gas-phase addition of H$_2$S to WO$_2$Cl$_2$ to form WO(OH)(SH)Cl$_2$ by ωB97X-D3(BJ) => Hirshfeld charge of W in the first reactant 0.78 e, length of the reacting H–S bond in the second reactant 1.34 Å, H-S Mayer BO (reacting bond, reactant 2) 0.99